Computed values

Cs2ICl (P4/mmm) was studied in GGA-PBE (remark: doubtful: the cell and its end members may not have kept one structure), where its E_mix (ref. CsCl and CsI, both Pm-3m) equals 49.67 meV atom⁻¹.
Within GGA-PBE, Cs4I3Cl (Im-3m) (remark: doubtful: the cell and its end members may not have kept one structure) is found to have an E_mix (ref. CsCl and CsI, both Pm-3m) of 33.08 meV atom⁻¹.